Calculated properties

Ag in place of one Ti atom 4.2 Å below the TiN(100) surface / rev-vdW-DF2 / Ag height above the topmost atoms of the clean surface -4.18 Å / displacement Δr of Ag from its nominal lattice site 0.07 Å / distance between Ag and the closest N atom 2.23 Å / distance between Ag and the closest Ti atom 2.95 Å / QTAIM charge of Ag 0.49 e / maximal displacement magnitude among host atoms 0.26 Å